Relaxed structures from a DFT study of the aqueous equilibrium [TiCl(H2O)5]²⁺ ⇌ [TiCl(OH)(H2O)4]⁺ + H⁺

They can include metastable forms and fragments. Learned potentials proposed many of the starting structures.

A dissolved species (1 Cl, 9 H, 5 O and 1 Ti atoms, charge +1, doublet), relaxed in B3LYP-D4 in a continuum of water:
16
pbc="F F F"
Ti -0.223 0.357 0.459
Cl -2.376 1.421 0.452
O 0.473 0.891 2.066
O 1.637 -0.779 0.113
O 0.522 1.94 -0.743
O -1.091 -1.458 1.159
O -0.608 -0.598 -1.502
H 1.07 0.454 2.691
H 2.473 -0.314 0.284
H 1.726 -1.17 -0.772
H 1.262 1.8 -1.357
H -0.06 2.603 -1.148
H -0.706 -2.315 0.915
H -2.053 -1.584 1.204
H -0.708 -0.013 -2.272
H -1.34 -1.235 -1.55

A dissolved species (1 Cl, 7 H, 4 O and 1 Ti atoms, charge +1, doublet), relaxed in B3LYP-D4 in a continuum of water:
13
pbc="F F F"
Ti 0.32 0.094 0.204
Cl 0.962 0.461 2.454
O 1.748 0.087 -0.902
O -0.294 2.101 0.161
O 0.082 -1.923 0.699
O -1.474 -0.197 -0.821
H -0.692 2.52 -0.62
H -1.906 0.486 -1.362
H 2.591 -0.392 -0.849
H -0.248 -2.598 0.082
H -1.786 -1.062 -1.135
H 0.577 -2.38 1.398
H 0.121 2.802 0.691

A dissolved species (1 Cl, 9 H, 5 O and 1 Ti atoms, charge +1, doublet), relaxed in B3LYP-D4 in a continuum of water:
16
pbc="F F F"
Ti -0.471 0.344 -0.242
Cl -1.097 2.412 0.817
O -1.671 0.239 -1.623
O -1.671 -0.729 1.159
O 0.496 -1.513 -0.74
O 1.134 0.271 1.324
O 1.034 1.33 -1.396
H -1.546 -0.043 -2.542
H -1.41 -1.621 1.443
H -2.042 -0.286 1.94
H 0.287 -2.313 -0.231
H 1.455 -1.531 -0.895
H 1.369 -0.601 1.682
H 1.029 0.857 2.091
H 1.205 2.278 -1.273
H 1.901 0.907 -1.515

A dissolved species (1 Cl, 7 H, 4 O and 1 Ti atoms, charge +1, doublet), relaxed in B3LYP-D4 in a continuum of water:
13
pbc="F F F"
Ti -0.366 0.074 0.183
Cl -1.182 -0.043 2.407
O 1.371 -0.566 -0.765
O -0.956 -1.919 -0.044
O 0.837 1.664 0.802
O -1.526 0.902 -0.933
H -0.627 -2.537 -0.717
H 0.618 2.277 1.523
H 2.144 -0.006 -0.948
H -1.727 1.849 -1.004
H -1.555 -2.407 0.544
H 1.51 2.091 0.246
H 1.46 -1.377 -1.293

A dissolved species with 12 outer waters (1 Cl, 33 H, 17 O and 1 Ti atoms, charge +1, doublet), relaxed in B3LYP-D4 in a continuum of water:
52
pbc="F F F"
Ti -1.161 1.645 -0.881
Cl -0.712 3.737 0.396
O -2.097 2.533 -2.216
O -2.793 1.209 0.399
O -1.516 -0.23 -1.845
O -0.059 0.407 0.56
O 0.739 1.679 -1.836
H -2.433 2.129 -3.028
H -3.086 0.261 0.384
H -2.768 1.521 1.334
H -2.14 -0.818 -1.356
H -0.685 -0.73 -2.048
H 0.859 0.094 0.347
H -0.057 0.609 1.534
H 1.529 1.992 -1.302
H 0.976 0.78 -2.172
O 1.713 -2.616 2.154
H 2.028 -3.53 2.085
H 0.784 -2.639 1.827
O 2.207 -2.304 -4.434
H 2.37 -3.25 -4.291
H 3.079 -1.939 -4.654
O 2.262 -0.87 0.091
H 3.166 -0.49 0.052
H 2.243 -1.531 0.821
O -3.246 -1.39 -0.078
H -2.6 -1.933 0.418
H -4.073 -1.922 -0.177
O 1.005 -1.005 -2.32
H 1.529 -1.139 -1.495
H 1.459 -1.491 -3.046
O -5.59 -2.775 -0.41
H -5.551 -3.416 -1.138
H -5.851 -3.301 0.363
O 1.809 2.914 2.163
H 1.393 2.157 2.623
H 1.047 3.332 1.712
O 2.838 2.487 -0.404
H 2.552 2.565 0.535
H 3.53 1.792 -0.399
O -2.307 2.398 2.814
H -1.902 3.141 2.321
H -2.955 2.797 3.416
O 0.001 0.959 3.184
H -0.04 0.193 3.776
H -0.857 1.433 3.281
O 4.713 0.391 -0.247
H 5.358 0.475 0.473
H 5.232 0.134 -1.026
O -0.788 -2.313 0.916
H -0.594 -1.365 0.736
H -0.559 -2.765 0.088

A dissolved species with 12 outer waters (1 Cl, 33 H, 17 O and 1 Ti atoms, charge +1, doublet), relaxed in B3LYP-D4 in a continuum of water:
52
pbc="F F F"
Ti -0.625 0.178 -0.763
Cl -1.686 2.193 0.15
O -1.592 0.116 -2.362
O -2.015 -1.075 0.307
O 0.416 -1.655 -1.392
O 0.601 -0.061 1.08
O 0.991 1.293 -1.408
H -1.178 -0.025 -3.228
H -1.912 -2.03 0.069
H -1.96 -1.014 1.289
H -0.165 -2.445 -1.239
H 1.256 -1.826 -0.9
H 0.068 -0.437 1.823
H 1.01 0.762 1.464
H 1.26 2.137 -0.936
H 1.842 0.835 -1.643
O -1.301 -0.677 2.925
H -1.32 0.258 3.247
H -1.298 -1.248 3.707
O -3.271 -3.68 -2.753
H -4.031 -4.255 -2.578
H -3.622 -2.754 -2.691
O -4.036 -1.07 -2.531
H -4.478 -0.936 -1.679
H -3.162 -0.61 -2.438
O 1.683 -1.214 -3.858
H 1.125 -1.472 -3.091
H 1.933 -2.048 -4.283
O -2.41 3.706 4.991
H -3.123 3.266 5.482
H -1.825 4.06 5.679
O -1.092 2.014 3.27
H -1.435 2.198 2.37
H -1.575 2.619 3.884
O -1.456 -3.495 -0.784
H -1.291 -4.336 -0.333
H -2.129 -3.674 -1.497
O 2.668 -1.622 0.134
H 2.075 -1.101 0.72
H 3.035 -2.341 0.67
O 1.477 2.158 2.347
H 2.165 2.022 3.016
H 0.623 2.233 2.841
O 1.961 3.389 -0.117
H 2.883 3.159 -0.383
H 1.86 3.064 0.804
O 3.319 0.028 -2.004
H 3.275 -0.615 -1.263
H 2.926 -0.443 -2.776
O 4.358 2.51 -1.2
H 4.073 1.628 -1.526
H 5.106 2.331 -0.611
